First-principles data

Q: What does r2SCAN+rVV10 give for the reaction O-H* + O-GaEt2* → (O)2GaEt* + C2H6 (later ligand exchange; following O-H* + GaEt3 → O-GaEt2* + C2H6; the grafted Ga is bonded to one O and one OH of the surface) on hydroxylated bixbyite In2O3(111), with 3.4 bridging OH per nm² (1.78 nm² cell)?
A: The d(H–C) at the TS (bond formed) is 1.41 Å, the TS bond length of the O–H bond that is cleaved is 1.30 Å, the TS bond length of the Ga–C bond that is cleaved is 2.27 Å and the lower-bound estimate of the transition structure's imaginary frequency is 1460 1/cm.

Q: What does r2SCAN+rVV10 give for the reaction PH3(g) + CH3* → PH2* + CH4(g) (exchange with a surface group; the molecule's H atom bonds to the surface group's C atom, and the rest of the molecule stays on the surface) at a surface In atom on otherwise adsorbate-free InAs(110) surface (adjacent As-H group, surface supercell of 1.57 nm²)?
A: The d(H–C) at the TS (bond formed) is 1.46 Å, the TS bond length of the P–H bond that is cleaved is 1.73 Å, the TS bond length of the In–C bond that is cleaved is 2.38 Å and the lower-bound estimate of the transition structure's imaginary frequency is 1218 1/cm.

Q: What does r2SCAN+rVV10 give for the reaction Zn-O-H* + LaCp3 → Zn-O-La(C5H5)2* + CpH (next cycle's ligand exchange; following O-H* + ZnMe2 → O-ZnMe* + CH4 and then O-ZnMe* + H2O → O-Zn(OH)* + CH4; the grafted Zn is bonded to one O and one OH of the surface) on α-cristobalite SiO2(101) with 4.9 single silanols per nm² (1.63 nm² cell) (remark: other bonds change too)?
A: The TS bond length of the new H-C bond is 1.35 Å, the TS bond length of the new La-O bond is 2.90 Å, the TS bond length of the scissile O-H bond is 1.28 Å, the La-C distance at the transition state (a bond that the reaction breaks, shortest of 5) is 2.94 Å, the La-C distance at the transition state (a bond that the reaction breaks, longest of 5) is 3.15 Å and the lower bound on the imaginary barrier frequency ω‡ is 922 1/cm.

Task: estimate the r2SCAN+rVV10 result for the reaction H2O(g) + CH3* → OH* + CH4(g) (exchange with a surface group; the molecule's H atom bonds to the surface group's C atom, and the rest of the molecule stays on the surface) at a surface In atom on otherwise adsorbate-free InN(11-20) surface (adjacent N-H group, surface supercell of 1.40 nm²).
Answer: d(H–C) at the TS (bond formed) 1.34 Å, TS bond length of the O–H bond that is cleaved 1.35 Å, TS bond length of the In–C bond that is cleaved 2.37 Å and lower-bound estimate of the transition structure's imaginary frequency 1192 1/cm

Q: What does r2SCAN+rVV10 give for the reaction PH2* → PH* + H* (decomposition of an adsorbed fragment; the group's H moves to a surface C atom that is bonded to its site) at the two atoms of one dimer (C-PH2 and bare C) on otherwise H-covered diamond(001)-2×1 (1.01 nm² cell)?
A: The d(H–C) at the TS (bond formed) is 1.62 Å, the TS bond length of the P–H bond that is cleaved is 1.59 Å and the lower-bound estimate of the transition structure's imaginary frequency is 1444 1/cm.

Q: What does r2SCAN+rVV10 give for the reaction B-N-H* + AlMe3 → B-N-AlMe2* + CH4 (next cycle's ligand exchange; following N-H* + BCl3 → N-BCl2* + HCl and then N-BCl2* + NH3 → N-BCl(NH2)* + HCl and then N-BCl(NH2)* + NH3 → N-B(NH2)2* + HCl; the grafted B is bonded to one NH of the surface) on β-Si3N4(0001) with 6.0 NH2 and 6.0 NH per nm² (1.50 nm² cell)?
A: The TS bond length of the new H-C bond is 1.44 Å, the TS bond length of the new Al-N bond is 1.91 Å, the TS bond length of the scissile N-H bond is 1.33 Å, the TS bond length of the scissile Al-C bond is 2.17 Å and the lower bound on the imaginary barrier frequency ω‡ is 1342 1/cm.